We ran a mean-field microkinetic model on RPBE//rev-vdW-DF2 (worse than guessing on published processes) on thermal ALD of Rh on Rh(111) from Rh(CH2CHCH2)(CO)2, then CH3CH2I, then H2 (doses: 10 Pa for 2 s then 100 Pa for 10 s then 100 Pa for 10 s, with 5 s purges) (remark: this model missed its lab check; the model has no sink for the precursor's carbon, so any that stays limits growth; self-limited growth, with solid C favoured) and found that its net Rh gain per ALD cycle at a substrate temperature of 100 °C is 2.1 atoms/nm² and its net Rh gain per ALD cycle at a substrate temperature of 200 °C is 3.9 atoms/nm².